## Mg3N2O8 (space group P2_1/c, No. 14), +1% uniaxial strain parallel to [001]
GGA-PBE results
lattice constant a: 4.674 Å
lattice constant b: 8.399 Å
lattice constant c: 8.678 Å
density: 2.660 g/cm³
mean distance to the nearest neighbour: 1.534 Å
shortest distance from Mg to its first shell of neighbours: 2.001 Å

## SiO2 (space group I4_1/amd, No. 141)
GGA-PBEsol results
lattice constant a: 3.501 Å
lattice constant c: 8.471 Å
density: 3.844 g/cm³
mean distance to the nearest neighbour: 1.766 Å
shortest distance from Si to its first shell of neighbours: 1.766 Å
longest distance from Si to its first shell of neighbours: 1.785 Å
experimental value: SiO2 (phase not stated): density 2.65 g/cm³ (crystalline)

## BaSr2P2O8 (space group R-3m, No. 166), (0001)-plane biaxial strain: +4.5%
GGA-PBE results
lattice constant a: 5.768 Å
lattice constant c: 19.99 Å
density: 4.346 g/cm³
mean distance to the nearest neighbour: 1.792 Å
shortest distance from P to its first shell of neighbours: 1.555 Å
longest distance from P to its first shell of neighbours: 1.572 Å

## MgZnCu (space group Imma, No. 74), +2.4% uniaxial strain parallel to [100]
DFT-LDA results
lattice constant a: 5.028 Å
lattice constant b: 4.950 Å
lattice constant c: 6.853 Å
density: 5.967 g/cm³
mean distance to the nearest neighbour: 2.580 Å
shortest distance from Mg to its first shell of neighbours: 2.823 Å